Au3In3Sn2, (110) film, about 10 Å thick ({110} on the underlying tetragonal axes), with Ag for the outermost In; HSE06 hybrid DFT; electronic DOS in a window of about ±0.2 eV centered on the Fermi energy 0.273 states/eV per atom
L21 MnCo2Al; BEEF-vdW; electronic DOS in a window of about ±0.4 eV centered on the Fermi energy 0.734 states/eV per atom; spin polarisation near the Fermi level 57.85 %; maximum site-projected spin moment 2.675 μ_B
Pd2CoNiSb8 [P-1]; rVV10; formation energy per atom -0.17 eV/atom
ZrSnS4 [Imma]; optB88-vdW (remark: doubtful: the gap is so narrow that the bands may be inverted); reciprocal of the direction-averaged inverse hole effective mass 0.680 m_e